Computed values

Compound & Space group & Case & Functional & Remark & Result \\
\hline
Zr3TiN4 & I4/mmm & Hf substituting for Zr (site 1 of 2), 8.33% Hf & PBEsol & - & electronic density of states near the Fermi level (within about 0.4 eV) 0.387 states/eV per atom \\
ZrGeO4 & C2/c & Ta substituting for Zr, 1 in 4 & r2SCAN & - & length of lattice vector a 6.888 angstrom; unit-cell edge length b 10.47 angstrom; length of lattice vector c 4.873 angstrom; average distance from the dopant site to its 8 nearest neighbors 2.171 angstrom; volume change per atom -1.217 % \\
La3Ag2NiGa2Sn & No. 38 & - & SevenNet-l3i5 (machine-learned potential) & - & V/N 24 Å^3/atom \\
intermetallic BaSr2Ca4 & No. 156 & - & r2SCAN & - & electronic density of states near the Fermi level (within about 0.4 eV) 1.286 states/eV per atom \\
FePtPdNi & R3m & - & PBEsol & - & computed bandgap energy 0.0 eV \\
ScCoPdAl & F-43m & neutral Co vacancy, 32-atom cell & MS-B86bl & - & electronic density of states near the Fermi level (within about 0.4 eV) 0.382 states/eV per atom; spin polarization near the Fermi level 29.13 %; total spin moment m_s of the cell 6.043 μ_B; largest local magnetic moment (spin contribution) 1.324 μ_B \\
ordered In0.4Ga0.2Al0.4As(010) surface & No. 44 & 6.2-Å-thick slab & r2SCAN+D4 & - & electron affinity (EA) 4.8 eV \\
niobium vanadium fluoride NbVF6 & No. 225 & Hf dopant on a Nb site, 1 out of 4 & r2SCAN & not the ground state; doubtful & ΔE_sub -4.4 eV \\